We ran DFT-PBEsol on the (110) tetragonal CrZrN<sub>2</sub> surface in P4/mmm (8.8 Å thin film) and found that its net spin moment is 0.73 μB per atom.
When a freestanding sheet of ordered CrBr<sub>0.5</sub>Cl<sub>2.5</sub> is calculated with PW91, the net spin moment is 0.75 μB per atom.
We ran LDA (VWN) on Mn2Fe2Co10NiPd in I4/mmm and found that its net spin moment is 1.15 μB per atom.
We ran DFT-PBE on tetragonal NbMnN in I4<sub>1</sub>md and found that its net spin moment is 0.58 μB per atom.
When the (111) surface of L12 Pd3Fe in Pm-3m (4.4 Å film) is calculated with DFT-PBEsol, the net spin moment is 1.04 μB per atom.
When the (010) surface of Zr2Ti2CrN5 in Immm (6.5 Å film) is calculated with DFT-PBEsol, the net spin moment is 0.28 μB per atom.
When the (101) tetragonal Co<sub>2</sub>B surface in I4/mcm (4.8 Å thin film) is calculated with DFT (LDA), the net spin moment is 0.67 μB per atom.
When the (10-10) rhombohedral CoAl surface in R-3m (4.6 Å thin film) is calculated with DFT-PBEsol, the net spin moment is 0.41 μB per atom.
When the (110) surface of MnPd2Li in Fm-3m (4.3 Å film) is calculated with DFT-PBEsol, the net spin moment is 1.16 μB per atom.
When a (111) film of Co (about 8 Å thick, with Ru for the outermost Co) is calculated with DFT (LDA), the net spin moment is 0.55 μB per atom.
We ran DFT-PBEsol on monoclinic CoIr<sub>2</sub> in C2/c (remark: doubtful) and found that its net spin moment is 0.09 μB per atom.
We ran DFT-PBEsol on monoclinic RhCoPt<sub>2</sub> in C2/m and found that its net spin moment is 0.74 μB per atom.
When the (111) cubic Fe surface in Fm-3m (5.9 Å thin film) is calculated with revPBE, the net spin moment is 1.01 μB per atom.
We ran DFT-r2SCAN on the (111) cubic Be<sub>3</sub>Mn surface in Pm-3m (11.2 Å thin film) and found that its net spin moment is 0.44 μB per atom.
When MnNiSeTe in P3m1 is calculated with DFT-r2SCAN (remark: doubtful), the net spin moment is 0.75 μB per atom.
When the (110) surface of Mn2ZnAl in P4/mmm (5.7 Å film) is calculated with DFT-PBEsol, the net spin moment is 1.43 μB per atom.
When tetragonal FeCoB<sub>2</sub> in I-4m2 is calculated with DFT-PBEsol, the net spin moment is 0.38 μB per atom.
When a (0001) film of Fe3Ni2 (about 8 Å thick ({111} on the underlying cubic axes), with W for the outermost Fe) is calculated with DFT-PBEsol, the net spin moment is 0.83 μB per atom.
We ran DFT-r2SCAN on orthorhombic Ti<sub>2</sub>CrN<sub>3</sub> in Immm and found that its net spin moment is 0.34 μB per atom.
We ran DFT-PBEsol on the (110) surface of VAu4 in I4/m (4.6 Å film) and found that its net spin moment is 0.49 μB per atom.
We ran DFT-r2SCAN on MnFe5 in P2/m and found that its net spin moment is 2.03 μB per atom.
We ran DFT-PBE on hexagonal FePtSb in P-62m and found that its net spin moment is 0.88 μB per atom.
When the (110) tetragonal MnCuCdAl surface in P4mm (8.0 Å thin film) is calculated with DFT-PBEsol, the net spin moment is 0.74 μB per atom.
We ran r2SCAN+D3(BJ)-ATM on VO<sub>2</sub>(B) and found that its net spin moment is 0.33 μB per atom.
We ran PBE+D3(BJ) on MgP2TiS6 in C2 (remark: not the ground state) and found that its net spin moment is 0.17 μB per atom.
We ran DFT-PBEsol on cubic CoCu<sub>2</sub> in Fm-3m and found that its net spin moment is 0.58 μB per atom.
We ran DFT-PBE on Co5Pd3N2 in I4/mmm and found that its net spin moment is 0.92 μB per atom.
We ran DFT-PBE on monoclinic IrCo<sub>2</sub>Ni in P2<sub>1</sub>/m and found that its net spin moment is 1.09 μB per atom.
When the (100) orthorhombic MgFeF<sub>4</sub> surface in Cmmm (6.7 Å thin film) is calculated with DFT-r2SCAN, the net spin moment is 0.67 μB per atom.
When trigonal MnNiTe<sub>2</sub> in P-3m1 is calculated with WC, the net spin moment is 0.83 μB per atom.
We ran DFT (LDA) on trigonal VTeSe in P3m1 and found that its net spin moment is 0.00 μB per atom.
When the (100) orthorhombic CoFe surface in Cmmm (9.7 Å thin film) is calculated with LDA (VWN) (remark: doubtful), the net spin moment is 2.17 μB per atom.